Computed values

[HSE] 4H-SiC (P63mc), F on C's site (remark: shallow levels aren't counted): most positive stable charge state = 3 e, q_min (most negative stable charge) = -1 e
[HSE] alpha-quartz silicon dioxide (P3_221), As–As defect pair (AsSi–AsSi) (remark: shallow levels aren't counted): most positive stable charge state = 2 e
[HSE] h-BN (P63/mmc), B on N's site next to N on B's site (remark: shallow levels aren't counted): most positive stable charge state = 1 e, q_min (most negative stable charge) = -2 e
[HSE] diamond cubic elemental silicon (Fd-3m), P–vacancy pair (PSi–VSi) (remark: shallow levels aren't counted): most positive stable charge state = 1 e, q_min (most negative stable charge) = -1 e